Computed values

[HISS] wurtzite GaN (P63mc), In on Ga's site next to a vacancy of N, net spin 1 μB at charge +2 and 0 μB at charge +1 (remark: such values missed their lab check): vertical emission energy for recombination of a conduction band electron with the defect in charge state +2 = 2.65 eV, vertical photoionization energy for hole emission from charge state +2 = 1.41 eV
[HISS] 4H-SiC (P63mc), magnesium replacing silicon (MgSi), Si_k site, net magnetic moment 2 μB when the charge is 0 and 1 μB when it is -1 (remark: such values missed their lab check): vertical emission energy for recombination of a conduction band electron with the defect in charge state 0 = 2.32 eV, vertical photoionisation energy for electron release from charge state -1 = 3.18 eV, vertical emission energy for radiative hole capture at charge state -1 = 0.50 eV, vertical photoionization energy for hole emission from charge state 0 = 1.36 eV
[HISS] beta-Si3N4 (P63/m), magnesium–vacancy complex (MgSi–VN), N site with Si coordination number 3 and average bond distance 1.73 Å, supercell moment 1 μB for charge 0, 0 μB for charge -1 (remark: one charge is never the lowest (negative U); such values missed their lab check): vertical emission energy for recombination of a conduction band electron with the defect in charge state 0 = 3.03 eV, vertical photoionization energy for hole emission from charge state 0 = 3.60 eV
[DD-r²SCAN] alpha-quartz SiO2 (P3221), phosphorus–vacancy complex (PSi–VO), overall spin moment 0 μB when the defect charge is +3, 1 μB when it is +2, metastable arrangement when it is +3 (remark: the pair isn't bound at some charges; an unsure charge correction; such values missed their lab check): vertical emission energy for recombination of a conduction band electron with the defect in charge state +3 = 5.27 eV, vertical photoionization energy for hole emission from charge state +3 = 5.31 eV
[HISS] m-HfO2, sulfur replacing oxygen (SO), O site with Hf coordination number 3 and average bond distance 2.08 Å, supercell moment 1 μB for charge +1, 0 μB for charge 0 (remark: it has rearranged away from the named sites; one charge is never the lowest (negative U); such values missed their lab check): vertical emission energy for recombination of a conduction band electron with the defect in charge state +1 = 2.98 eV, vertical photoionisation energy for electron release from charge state 0 = 5.70 eV
[DD-r²SCAN] HfZrO4 (Pc), copper replacing hafnium (CuHf), total magnetic moment 2 μB for q = -1 and 1 μB for q = -2 (remark: such values missed their lab check): vertical emission energy for recombination of a conduction band electron with the defect in charge state -1 = 3.44 eV, vertical photoionisation energy for electron release from charge state -2 = 5.49 eV
[DD-r²SCAN] InGaZnO4 (P2/m), selenium replacing oxygen (SeO), cation-ordered structure, O site coordinated by 2 Ga + 2 Zn, average distance 2.03 Å, total magnetic moment 1 μB for q = +3 and 0 μB for q = +2, metastable configuration for q = +3 (remark: one charge is never the lowest (negative U); such values missed their lab check): vertical emission energy for recombination of a conduction band electron with the defect in charge state +3 = 2.28 eV, vertical photoionization energy for hole emission from charge state +3 = 1.80 eV
[DD-r²SCAN] corundum (Al2O3), calcium replacing aluminum (CaAl), total magnetic moment 1 μB for q = 0 and 0 μB for q = -1 (remark: such values missed their lab check): vertical emission energy for recombination of a conduction band electron with the defect in charge state 0 = 6.32 eV, vertical photoionisation energy for electron release from charge state -1 = 9.64 eV, vertical emission energy for radiative hole capture at charge state -1 = 0.51 eV, vertical photoionization energy for hole emission from charge state 0 = 3.83 eV
[DD-r²SCAN] β-Ga2O3, arsenic replacing oxygen (AsO), at the O site with 3 Ga neighbors (average distance 1.91 Å), spin moment 0 μB in the +1 charge state and 1 μB in the 0 charge state, with the +1 charge state in a metastable structure (remark: a lower electronic state was found; one charge is never the lowest (negative U); the host also self-traps holes; such values missed their lab check): vertical emission energy for radiative hole capture at charge state 0 = 1.64 eV
[r²SCAN] Si-I, hydrogen interstitial (H_i), total magnetic moment 0 μB for q = +1 and 1 μB for q = 0 (remark: one charge is never the lowest (negative U); such energies were too low in their lab check): vertical emission energy for recombination of a conduction band electron with the defect in charge state +1 = 0.12 eV, vertical photoionisation energy for electron release from charge state 0 = 0.19 eV, vertical emission energy for radiative hole capture at charge state 0 = 0.58 eV, vertical photoionization energy for hole emission from charge state +1 = 0.65 eV
[HSE] A-type La2O3, manganese replacing lanthanum (MnLa), overall spin moment 3 μB when the defect charge is +1, 4 μB when it is 0, metastable arrangement when it is 0 (remark: one charge is never the lowest (negative U); such energies were too low in their lab check): vertical emission energy for recombination of a conduction band electron with the defect in charge state +1 = 1.91 eV, vertical photoionisation energy for electron release from charge state 0 = 5.03 eV
[HSE] m-ZrO2, zirconium vacancy (VZr), overall spin moment 1 μB when the defect charge is -1, 0 μB when it is -2, metastable arrangement when it is -1 (remark: one charge is never the lowest (negative U); such energies were too low in their lab check): vertical emission energy for recombination of a conduction band electron with the defect in charge state -1 = 1.62 eV, vertical photoionisation energy for electron release from charge state -2 = 4.75 eV
[HSE] diamond-cubic Ge (Fd-3m), substitutional rhenium impurity (ReGe), total magnetic moment 1 μB for q = 0 and 0 μB for q = -1 (remark: such energies were too low in their lab check): vertical emission energy for recombination of a conduction band electron with the defect in charge state 0 = 0.62 eV, vertical photoionisation energy for electron release from charge state -1 = 0.72 eV, vertical emission energy for radiative hole capture at charge state -1 = 0.07 eV, vertical photoionization energy for hole emission from charge state 0 = 0.17 eV